Computed values

GaInZn [P-1, No. 2]
functional: DFT-PBEsol
unit cell dimension a: 3.999 Å
cell length b: 5.233 Å
lattice parameter c: 6.345 Å
theoretical density: 7.165 g/cm³
mean nearest-neighbor separation: 2.646 Å
mean interatomic distance between gallium and its 4 nearest neighbouring atoms: 2.672 Å

delafossite copper indium oxide, Pd<sub>In</sub>, substituted fraction x = 1/7
functional: DFT (r2SCAN)
unit cell dimension a: 3.295 Å
lattice parameter c: 17.35 Å
⟨d⟩ from the doped site to its 6 NNs: 2.160 Å
ΔV<sub>atom</sub>/V<sub>atom</sub>: -1.164 %

Zn<sub>3</sub>Hg<sub>3</sub>Cd<sub>2</sub>S<sub>8</sub> [P-4, No. 81]
functional: DFT (r2SCAN)
unit cell dimension a: 5.723 Å
lattice parameter c: 11.34 Å

Ga<sub>3</sub>Zn<sub>4</sub>PdLa<sub>2</sub> [P-4m2, No. 115]
functional: DFT (r2SCAN)
unit cell dimension a: 4.379 Å
lattice parameter c: 10.15 Å

SnGa<sub>3</sub>La<sub>4</sub> [Pmm2, No. 25], Ge<sub>Ga</sub> (site 1 of 3), substituted fraction x = 1/12
functional: DFT (r2SCAN)
unit cell dimension a: 4.285 Å
cell length b: 4.671 Å
lattice parameter c: 11.67 Å
⟨d⟩ from the doped site to its 2 NNs: 2.671 Å
ΔV<sub>atom</sub>/V<sub>atom</sub>: -0.296 %

MoTaN<sub>2</sub> [P2, No. 3]
functional: DFT (r2SCAN)
unit cell dimension a: 2.862 Å
cell length b: 5.024 Å
lattice parameter c: 2.903 Å
theoretical density: 12.13 g/cm³
mean nearest-neighbor separation: 2.193 Å
mean interatomic distance between nitrogen and its 6 nearest neighbouring atoms: 2.203 Å

Sc5Ir6Sn [C2/m]
functional: DFT (r2SCAN)
unit cell dimension a: 8.040 Å
cell length b: 13.37 Å
lattice parameter c: 4.450 Å

Rh<sub>3</sub>Ru<sub>4</sub> [P6<sub>3</sub>/m, No. 176]
functional: DFT (r2SCAN)
unit cell dimension a: 7.165 Å
lattice parameter c: 4.277 Å

TlGaO2 [Ima2]
functional: hybrid DFT (HSE06)
unit cell dimension a: 5.809 Å
cell length b: 8.083 Å
lattice parameter c: 5.421 Å
theoretical density: 7.986 g/cm³
mean nearest-neighbor separation: 2.041 Å
separation of the closest pair of atoms: 1.840 Å

ZnCd<sub>2</sub>MgTe<sub>4</sub> [R3m, No. 160], P<sub>Te</sub> (next to 1 Cd and 3 Zn), substituted fraction x = 1/16
functional: DFT (r2SCAN)
unit cell dimension a: 4.481 Å
lattice parameter c: 44.71 Å
⟨d⟩ from the doped site to its 4 NNs: 2.413 Å
ΔV<sub>atom</sub>/V<sub>atom</sub>: -2.304 %

WZr<sub>3</sub>N<sub>6</sub> [Cmc2<sub>1</sub>, No. 36], Mo<sub>W</sub>, substituted fraction x = 1/4
functional: DFT (r2SCAN)
unit cell dimension a: 8.589 Å
cell length b: 10.93 Å
lattice parameter c: 5.318 Å
⟨d⟩ from the doped site to its 4 NNs: 1.853 Å
ΔV<sub>atom</sub>/V<sub>atom</sub>: -0.121 %

Ta<sub>2</sub>CN [Cmc2<sub>1</sub>, No. 36], B<sub>N</sub>, substituted fraction x = 1/8
functional: DFT (r2SCAN)
unit cell dimension a: 5.737 Å
cell length b: 6.007 Å
lattice parameter c: 5.211 Å
⟨d⟩ from the doped site to its 6 NNs: 2.274 Å
ΔV<sub>atom</sub>/V<sub>atom</sub>: 1.169 %